{"compound": "InSbTe3", "space_group": "Pnma", "method": "HSE06+D3", "ΔEf [eV per atom]": -0.2}
{"compound": "NaMoO2", "space_group": "P63mc, No. 186", "method": "r2SCAN+U", "ΔEf [eV per atom]": -1.9}
{"compound": "MgBeS2", "space_group": "I-42d, No. 122", "method": "r2SCAN", "ΔEf [eV per atom]": -1.4}
{"compound": "Pt3Cu2ZnH2", "space_group": "P-3m1, No. 164", "method": "r2SCAN", "ΔEf [eV per atom]": 0.0}
{"compound": "TaNbFeOsSb2", "space_group": "Pmm2, No. 25", "method": "r2SCAN", "ΔEf [eV per atom]": -0.3}
{"compound": "Sr2HfTa3O7", "space_group": "I4mm", "method": "r2SCAN", "ΔEf [eV per atom]": -2.8}
{"compound": "TiTc2Sb", "space_group": "Fm-3m, No. 225", "method": "PBEsol", "ΔEf [eV per atom]": -0.4}
{"compound": "Li5Mg2Bi2Sb", "space_group": "R3m, No. 160", "method": "HSE06+D3", "ΔEf [eV per atom]": -0.6}
{"compound": "CuBeAlO3", "space_group": "R3m, No. 160", "method": "r2SCAN", "ΔEf [eV per atom]": -2.5}
{"compound": "RhVO4", "space_group": "Imma", "method": "r2SCAN+U", "ΔEf [eV per atom]": -1.8}
{"compound": "ZnIn6Pb4", "space_group": "I4/mmm, No. 139", "method": "r2SCAN", "ΔEf [eV per atom]": 0.0}
{"compound": "CaMn2Al2", "space_group": "I4/mmm, No. 139", "method": "revTPSS", "ΔEf [eV per atom]": 0.1}
{"compound": "CdSb2", "space_group": "I4122, No. 98", "method": "r2SCAN+rVV10", "ΔEf [eV per atom]": 0.0}
{"compound": "ordered Mg0.5Zn0.5Sb2", "space_group": "P21/c, No. 14", "method": "r2SCAN+rVV10", "ΔEf [eV per atom]": -0.1}
{"compound": "CuAu2Zn3", "space_group": "P4/mmm, No. 123", "method": "r2SCAN", "ΔEf [eV per atom]": -0.2}
{"compound": "TiNi2Ga2", "space_group": "P-3m1, No. 164", "method": "r2SCAN", "ΔEf [eV per atom]": -0.4}
{"compound": "LaZnSi3", "space_group": "I4mm, No. 107", "method": "PBEsol", "ΔEf [eV per atom]": -0.4}
{"compound": "Rb4K4Pt", "space_group": "I4/m, No. 87", "method": "r2SCAN", "ΔEf [eV per atom]": 0.0}
{"compound": "Mg6Be24Se25S5", "space_group": "Pm", "method": "r2SCAN+rVV10", "ΔEf [eV per atom]": -1.1}
{"compound": "Rb2NpO4", "space_group": "I4/mmm, No. 139", "method": "r2SCAN+U", "ΔEf [eV per atom]": -2.7}
{"compound": "Sc4Be3Si5", "space_group": "P-6m2, No. 187", "method": "r2SCAN", "ΔEf [eV per atom]": -0.6}
{"compound": "ScReB4", "space_group": "Pbam", "method": "r2SCAN", "ΔEf [eV per atom]": -0.6}
{"compound": "AgInSe2", "space_group": "Pmc21, No. 26", "method": "r2SCAN+rVV10", "ΔEf [eV per atom]": -0.5, "experiment": "AgInSe2 (I-42d): formation enthalpy -241.8 kJ/mol, or -0.6265 eV/atom"}
{"compound": "Be2SiO4", "space_group": "Pnma, No. 62", "method": "r2SCAN", "ΔEf [eV per atom]": -2.9, "experiment": "Be2SiO4 (phenacite, R-3): formation enthalpy -512.5 kcal/mol, or -3.175 eV/atom (298 K)"}
{"compound": "IrPTe", "space_group": "Pca21, No. 29", "method": "HSE06", "ΔEf [eV per atom]": -0.7}
{"compound": "Er5Hg2Te2", "space_group": "Cmce", "method": "r2SCAN+rVV10", "ΔEf [eV per atom]": -1.0}
{"compound": "KBaTiNbO6", "space_group": "Pmn21, No. 31", "method": "r2SCAN", "ΔEf [eV per atom]": -3.1}
{"compound": "ErFe2Ga2C", "space_group": "P4/mmm", "method": "r2SCAN", "ΔEf [eV per atom]": -0.3}
{"compound": "Ga4Si3P3N13", "space_group": "P-43n, No. 218", "method": "r2SCAN", "ΔEf [eV per atom]": -0.8}
{"compound": "Zn6(BF4)2As3F", "space_group": "P31m, No. 157", "method": "r2SCAN+rVV10", "ΔEf [eV per atom]": -1.8}
{"compound": "Ta2V4O9", "space_group": "P-1, No. 2", "method": "r2SCAN+U", "ΔEf [eV per atom]": -2.7}
{"compound": "AcAu5", "space_group": "P6/mmm, No. 191", "method": "r2SCAN", "ΔEf [eV per atom]": -0.5}